Computed values

PBEsol+SOC predicts that rhombohedral Ba₃UAgS₆ (R-3c) (remark: doubtful: the moment doesn't fit the electron count, so bands are partly filled on this k-mesh) has a maximum site-projected spin moment of 0.861 μ_B and a largest single-atom μ_orb (magnitude) of 1.142 μ_B.

r2SCAN predicts that the (11-20) surface of Sr2CuSi (R3m) (4.2 Å film) has a ⟨d_NN⟩ of 2.634 Å, a height difference between the highest and lowest nuclei in the film of 2.209 Å and a separation of the closest pair of atoms of 2.296 Å.

r2SCAN+D3(BJ) gives P incorporated on the O sublattice (P_O) (next to 1 Ca, 1 Te and 1 Zr) in orthorhombic CaZr₂TeO₈ (Cmmm) (substituted fraction x = 1/16) a net spin magnetization integrated over the cell of 1 μ_B and a maximum site-projected spin moment of 0.196 μ_B.

WC gives the (001) surface of MnSbTe (P21/c) (5.9 Å film) an electron work function of 4.43 eV.